Si adatom on a freestanding 2H-MoS$_2$ monolayer by r2SCAN+rVV10 (remark: not checked against measurements) => binding energy of the free neutral atom to the sheet (positive if bound) 1.52 eV
I adatom on a freestanding 2H-WS$_2$ monolayer by DFT-HSE06 (remark: not checked against measurements) => binding energy of the free neutral atom to the sheet (positive if bound) 0.23 eV
Cr adatom defect in free-standing monolayer h-BN by DFT-HSE06 (remark: not checked against measurements) => binding energy of the free neutral atom to the sheet (positive if bound) 0.01 eV
Sn adatom on a freestanding 2H-MoSe$_2$ monolayer by DFT-HSE06 (remark: not checked against measurements) => binding energy of the free neutral atom to the sheet (positive if bound) 0.73 eV